DFT results

Compound & System & Theory & Remark & Result \\
\hline
monoclinic hafnia & (H$_{i}$ + C$_{O}$) complex, charge +3, at a 3-fold site of O, C1 symmetry, local vibrational mode: the highest of 5, mainly a stretch of C-H & DFT-r2SCAN & - & harm. freq. 3175 cm-1; harmonic wavenumber with deuterium substituted for the hydrogen atom of the defect 2325 cm-1; harmonic LVM frequency (defect carbon as ¹³C instead of ¹²C) 3167 cm-1 \\
silicon dangling bond backed by two Si and one O near the interface of SiO$_2$ on Si$_{0.75}$Ge$_{0.25}$(001) biaxially strained to Si & 0.7 Å into the Si0.75Ge0.25 from interface 2, total charge 0, reaction: Si-H → H in one of that atom's back bonds & HISS & one path at one site in one model; the same calculation in HSE06 missed its lab check & E$_a$,fwd 2.18 eV; reverse barrier 0.07 eV; energy change of the reaction (products minus reactants) 2.11 eV \\